{"formula": "Li₃PO₄", "sg": "P6₃mc", "xc": "r2SCAN+rVV10", "net magnetic moment μ [μB per atom]": 0.00}